aminated m-HfO<sub>2</sub>(001) (3.8 μ-NH<sub>2</sub> nm⁻², 3.8 μ-OH nm⁻²), surface Hf atom (bonded to 6 O; 1.7 Å below the adsorbate-free surface's top heavy atom) beside intact adsorbed Cl2, coverage 0.95 per nm² / r²SCAN ΔSCF on r²SCAN+rVV10 geometries (remark: its lab check passed, but had no case like this; the surface is metastable, as it has a lower form; its calibration, in a metal, may not carry over; at best metastable, as a reacted form is lower; a bond of the surface opens; less sure for a transition metal in a compound) / Hf 4f7/2 core ionization energy (relative to the vacuum level of the surface with no adsorbate, calibrated using one experimental peak) 20.89 eV